- GeSi2 (#164): AM05 electron band mass 0.28 m₀
- scandium tantalate (#65), same cell size and shape as AlTaO4: PBE (remark: doubtful) electron band mass 0.73 m₀
- WMoSe2Te2 (#44), uniaxial strain ∥ [001]: +2%: PBE+D3(BJ) directional harmonic mean hole mass ⟨1/m_h*⟩⁻¹ 1.177 m₀, strain-induced change in total energy 3.870 meV per atom, uniaxial stress σ (positive in tension) 2.835 GPa
- AuGaS2 (P-6m2): HSE03 theoretical energy gap 0.00 eV
- bcc platinum: r²SCAN N(E_F) 0.922 states/eV per atom, average Fermi velocity 7.440 10⁵ m/s
- ZrTi3Si8 (#21): rSCAN theoretical energy gap 0.00 eV
- Li3Mn3SbO8 (#12), +3.6% (001) biaxial strain: PBEsol cell volume per atom 11.0 Å^3/atom
- AuSn2Sb2 (#15): LAK theoretical energy gap 0.00 eV
- LuAl3O6 (R3): PBE directional harmonic mean hole mass ⟨1/m_h*⟩⁻¹ 2.424 m₀
- Cu2GaAlO4 (#164), +2.4% (10-10) biaxial strain: LDA+U strain-induced change in total energy 16.24 meV per atom, average in-plane stress (σ_xx + σ_yy)/2 (tensile > 0) 10.21 GPa
- scandium disilicate (#11): r²SCAN D_calc 3.477 g/cc, average nearest-neighbor distance ⟨d_NN⟩ 1.691 Å, unit cell dimension a 4.916 Å, lattice parameter b 7.575 Å, c lattice constant 7.050 Å, conventional-cell β 110.1 deg [experiment: Sc2Si2O7 (thortveitite, C2/m): density = 3.3 g/cm³]
- GaAlSb2 (#156), (10-10) plane strained biaxially by -1.5%, remaining dimensions unchanged: PET-OMAD-S (machine-learned potential) strain-induced change in total energy 4.974 meV per atom, average in-plane stress (σ_xx + σ_yy)/2 (tensile > 0) -1.916 GPa
- WMoS4, isolated sheet, biaxial in-plane strain ε = +0.75%: HSEsol E_vac − E_CBM 4.01 eV
- K8Te3Se (#221): PBE (remark: without LO-TO splitting) highest phonon wavenumber at q = 0 (without LO–TO splitting) 140 1/cm
- In2Al3P2As3 (R3m), at 2 GPa: MACE-MPA-0 (machine-learned potential) cell volume per atom 23.8 Å^3/atom
- Pb2TiRuO6 (#123): HSE06 (remark: doubtful: a missing or small moment may come from starting with too little spin, or none) max. atomic spin moment m_s 0.001 μB